DFT results

Na2Ir3O9 (Cmcm) was studied in r²SCAN, where its energy of formation equals -1.01 eV/atom.
Within r²SCAN, cubic Ca2Ge (dicalcium germanide) (Fm-3m, no. 225) is found to have an energy of formation of -0.72 eV/atom.